According to RPBE//rev-vdW-DF2, SiHF* → SiF* + H* on Ni/Si-terminated NiSi(111) (remark: not checked against measurements) has a reaction energy with each species adsorbed separately of -0.73 eV. According to transition-state theory with Eckart tunneling on r2SCAN-D4//ωB97X-D3(BJ), the gas-phase protolysis MoCp(CO)2(NO) + HCOOH → Mo(HCOO)(CO)2(NO) + CpH (remark: the same calculation in ωB97M-V missed its lab check on rates) has a log10(k_∞/cm³ molecule⁻¹ s⁻¹) at 100 °C of -29.3, a log10(k_∞/cm³ molecule⁻¹ s⁻¹) at 200 °C of -26.3, a log10(k_∞/cm³ molecule⁻¹ s⁻¹) at 300 °C of -24.3 and a log10(k_∞/cm³ molecule⁻¹ s⁻¹) at 400 °C of -22.9. According to r2SCAN+rVV10, a free-standing (110) film of 8 cation layers cut from polar orthorhombic (Pca21) ZrO2 (polar axis c, with 1 HCl taken up on each face per 37 Å² cell) (remark: not checked against measurements) has an average bond length in cation layer 1 from the surface (averaged over both surfaces) of 2.144 Å, an average bond length in cation layer 2 from the surface (averaged over both surfaces) of 2.141 Å, an average bond length in cation layer 3 from the surface (averaged over both surfaces) of 2.143 Å and an average bond length in cation layer 4 from the surface (averaged over both surfaces) of 2.146 Å. At the RPBE//rev-vdW-DF2 level, the reaction between surface-bound ZnCl and H that leaves Zn and HCl adsorbed on the (0001) plane of ruthenium (remark: the top lies below the separated reactants or products) shows an energy barrier measured from the isolated adsorbed reactants of 1.54 eV. According to GGA-PBEsol, Si-doped t-Hf₀.₅Zr₀.₅O₂ (P42/nmc, 6.25% Si on cation sites) (lattice-matched to the polar phase's (111) plane under -2% biaxial strain, own minimum-energy orientation, cation disorder from a single Hf₁₅Zr₁₅Si₂O₆₄ SQS) (remark: the same calculation in r2SCAN+rVV10 missed its lab check; the tetragonal cell is distorted, and is tetragonal only on average) has an energy relative to the polar orthorhombic Pca2_1 film of -55.4 meV per formula unit. At the ωB97X-D3(BJ) level, gaseous MoCl4(OiPr) (name: tetrachloro(isopropoxo)molybdenum) shows a zero point energy (ZPE) of 2.850 eV. At the PBEsol with spin–orbit coupling + Landauer transport level, the bcc W(110)/W(110) interface with 3.5 × 10¹⁴ Cl atoms/cm² between the two sides (stack order bottom → top, close-packed rows ∥) (remark: the same calculation in r2SCAN missed its lab check on sharp joins of pure metals; an idealized interface; a lower structure may exist) shows a RA of 0.999 fΩ m², a mean electron reflectivity of 42.7 % and an area-normalized Landauer conductance of 0.4277 ×10¹⁵ S/m². At the rev-vdW-DF2//r2SCAN+rVV10 level, the reaction O-H* + Hf(NO3)4 → O-Hf(NO3)3* + HNO3 on amorphous MoO₃ with 4.1 OH/nm² (model of the native oxide on Mo) (simulation cell cross-section 1.46 nm²) (remark: not checked against measurements; a structure isn't fully relaxed; one patch of a glass that a learned potential made) shows a ΔE_rxn (separated reactants → separated products) of -0.42 eV.